Simulation summary

With r²SCAN, we obtain for a (100)-oriented surface of Co20Ga3B6 (Fm-3m, No. 225) a surface energy of 2.4 J/m^2. Calculations on the (0001) surface of In3Se4 (R-3m) with r²SCAN yield a surface energy of 0.0 J/m^2. With r²SCAN+rVV10, we obtain for Sc5Hf5Ge6 (Amm2, No. 38) a total magnetic moment per atom of 0.0 μ_B/atom. Calculations on Cu2BeSiS4 (I-42m) with r²SCAN+rVV10 yield a total magnetic moment per atom of 0.0 μ_B/atom. With r²SCAN+rVV10, we obtain for the (100) surface of Ti7WN8 (Fm-3m) a surface energy of 1.8 J/m^2. With HSE06, as a correction to r²SCAN+rVV10, we obtain for a (0001)-oriented surface of Nb3SeI3Br4 (P3m1, No. 156) (remark: from the mean of two unlike faces) a HSE06 ionisation potential (IP) of 5.80 eV and an electron affinity χ calculated with HSE06 of 4.31 eV. Calculations on V5Ge3 (P6_3/mcm, No. 193) with r²SCAN+rVV10 (remark: the magnetic order is undecided) yield a total magnetic moment per atom of 0.2 μ_B/atom. With r²SCAN+rVV10, we obtain for TlI7 (P-1, No. 2) a volume of 43 Å^3/atom.